{"compound": "(001)-oriented monoclinic HfO2 on amorphous SiO2", "system": "Hf atom (bonded to 5 O at 1.96 to 2.40 Å; 1.8 Å from the defect's centre; 1.3 Å into the monoclinic HfO2 from the interface) at an O vacancy (charge -2; 2.5 Å into the monoclinic HfO2 from the interface) in a stack", "method": "r2SCAN ΔSCF on HSE06 geometries", "remark": "atoms' shifts narrowly missed their lab check; one small model of the interface; the frozen core made Hf's shifts 21% too large in test molecules", "Hf 4f binding energy shift with respect to the average peak position within the monoclinic HfO2 without the defect [eV]": -2.59}